{"formula": "Li2Ba4Cd3As6", "sg": "Cmcm", "xc": "r2SCAN+rVV10", "nearest-neighbour spacing d(As–As) [Å]": 2.50, "shortest Li–As distance [Å]": 2.57, "shortest Cd–As distance [Å]": 2.71, "shortest Ba–As distance [Å]": 3.27}
{"formula": "SnAu3Mg4", "sg": "No. 166", "xc": "r2SCAN", "Au 5d partial density of states at the Fermi level per eV per Au atom": 0.048, "Sn 5s partial density of states at the Fermi level per eV per Sn atom": 0.061, "Sn 5p partial density of states at the Fermi level per eV per Sn atom": 0.41}
{"formula": "PtLa4PSe2", "sg": "No. 10", "xc": "r2SCAN+rVV10", "elastic constant C46 [GPa]": 10.5}
{"formula": "Ru3W", "sg": "No. 59", "xc": "r2SCAN", "Re ε_r at 633 nm wavelength": 0.21, "optical dielectric constant (imaginary part, 633 nm)": 36}
{"formula": "RhNi4La", "sg": "No. 65", "xc": "r2SCAN", "Curie point T_c [K]": 318, "mean-field ordering temperature [K]": 435, "paramagnetic Curie–Weiss temperature [K]": 433, "bandwidth of spin-wave excitations [meV]": 708}
{"formula": "CoFeZr2", "sg": "No. 123", "xc": "r2SCAN", "worst-axis resistivity scaling figure of merit ρ_0 × λ [×10⁻¹⁶ Ω m²]": 13.1, "spin polarization P of the electric current [%]": 47}
{"formula": "BiBa3Sb", "sg": "No. 14", "xc": "r2SCAN+rVV10", "m_h at 2° to [001] [m₀]": 1.2, "effective mass of holes in the b direction [m₀]": 1.9, "effective mass of holes at 2° to the bc-plane normal [m₀]": 7.2}
{"formula": "Ga2Ni6Gd3", "sg": "No. 229", "xc": "r2SCAN", "plasma frequency ω_p [eV]": 1.99, "root-mean-square Fermi velocity [×10⁵ m/s]": 2.62, "ρ_0λ product [×10⁻¹⁶ Ω m²]": 34.5, "spin polarization P of the electric current [%]": 8}